Simulation summary

1. K2AgF3 [P-3m1]: DFT (PBE) lowest zone-centre optic mode frequency (negative when imaginary) 69.47 cm^-1
2. half-Heusler TiPtSn [F-43m], +1.5% biaxial strain in the (001) plane: DFT (PBEsol) lowest zone-centre optic mode frequency (negative when imaginary) 178.5 cm^-1, average high-frequency dielectric constant 20.31, n_∞ (orientational average) 4.507
3. δ′-NbN [P63/mmc, no. 194], -1% (0001) biaxial strain: PET-OMat-S (machine-learned potential) lowest zone-centre optic mode frequency (negative when imaginary) 193.8 cm^-1
4. 2H-Ge, -0.8% (10-10) biaxial strain: DFT (LDA) (remark: doubtful: the k-mesh, or the interpolation on it, may be too coarse) lowest zone-centre optic mode frequency (negative when imaginary) 46.21 cm^-1
5. hcp Ag [P63/mmc, no. 194]: SevenNet-0 (machine-learned potential) lowest zone-centre optic mode frequency (negative when imaginary) 59.07 cm^-1
6. ordered W0.5Mo0.5Se2 [Pmmn, no. 59], -4.5% [001] uniaxial strain: GFN1-xTB (tight binding) lowest zone-centre optic mode frequency (negative when imaginary) 21.71 cm^-1
7. Ta4GeC3 [P-43m, no. 215]: vdW-DF lowest zone-centre optic mode frequency (negative when imaginary) 97.33 cm^-1
8. Cu3Au-type Pt3In: PET-OMat-S (machine-learned potential) lowest zone-centre optic mode frequency (negative when imaginary) 93.69 cm^-1
9. Pb2ZrHfO6 [R3m]: SevenNet-0 (machine-learned potential) lowest zone-centre optic mode frequency (negative when imaginary) -74.21 cm^-1
10. AlHg [P-6m2, no. 187]: DFT (PBE) lowest zone-centre optic mode frequency (negative when imaginary) 59.73 cm^-1
11. Cd6S3Se2Te [P31m, no. 157]: PET-OMAD-S (machine-learned potential) lowest zone-centre optic mode frequency (negative when imaginary) 34.41 cm^-1
12. Pb2ZrTiO6 [Pmm2], -0.5% biaxial strain in the (001) plane: MACE-MPA-0 (machine-learned potential) (remark: doubtful: it relaxed to a cell whose proportions differ from the given one's by over 8%) lowest zone-centre optic mode frequency (negative when imaginary) 37.91 cm^-1